[ωB97M-V/SMD//B3LYP-D4 with no outer waters] aqueous [SbF3(OH)3]⁻ ion, six-coordinate octahedral, total spin 0: IAO partial charge of Sb = 2.52 e, average F ligand charge (IAO) = -0.65 e, mean IAO partial charge on the OH ligands = -0.52 e, IAO charge on the most positive H = 0.407 e